- step in which adsorbed CH₃CNC and adsorbed O react to give adsorbed CH₂CNC and adsorbed OH on Ru(0001): optB88-vdW//rev-vdW-DF2 (remark: not checked against measurements) ΔE_rxn (species adsorbed separately) 0.53 eV